{"formula": "hydroxylated monoclinic HfO2(001), with 7.6 bridging OH per nm²", "case": "N atom (in C6H16HfN2; bonded to 2 C and Hf) of the adsorbed product of the step O-H* + O-Hf(NEtMe)3* → (O)2Hf(NEtMe)2* + HNEtMe (earlier: Hf(NEtMe)4 binds at O-H and loses NEtMe as HNEtMe), coverage 0.95 per nm²", "xc": "PBEsol ΔSCF on r²SCAN+rVV10 geometries", "remark": "not checked against measurements; the product may have lower forms", "nitrogen 1s core-level shift (CLS) from the N site with 2 C and one Hf as nearest neighbours in an isolated Hf(NEtMe)4 molecule [eV]": -0.14}
{"formula": "hydroxylated α-cristobalite SiO2(101) (single silanols, 4.9 OH/nm²)", "case": "N atom (in C8H21HfN2; bonded to 2 C and Hf; one of 2 alike) of the adsorbed product of the step O-Hf(NEt2)3* → O-HfH(NEt2)2* + EtN=CHMe (earlier: Hf(NEt2)4 binds at O-H and loses NEt2 as HNEt2), areal coverage of 0.61 per square nanometer", "xc": "r²SCAN ΔSCF on r²SCAN+rVV10 geometries", "remark": "not checked against measurements; the product may have lower forms", "core-level N 1s binding-energy shift (relative to N bonded to 2 C and Hf in gaseous Hf(NEt2)4) [eV]": 0.19, "initial-state part of the N 1s shift (relative to N bonded to 2 C and Hf in gaseous Hf(NEt2)4) [eV]": 0.66, "final-state (screening) part of the N 1s shift (relative to N bonded to 2 C and Hf in gaseous Hf(NEt2)4) [eV]": -0.47}
{"formula": "β-Si3N4", "case": "antisite Si on the N sublattice, charge +1, on the N site with 3 Si at 1.73 Å, atom: N with 4 Si at 1.87 to 1.94 Å, 1.9 Å from the defect", "xc": "HSE06 ΔSCF on r²SCAN geometries", "remark": "such values missed their lab check", "N 1s XPS chemical shift vs. the equivalent site in the defect-free crystal [eV]": 2.20, "N 1s core-level binding energy shift relative to the average over N sites in the perfect crystal [eV]": 1.90}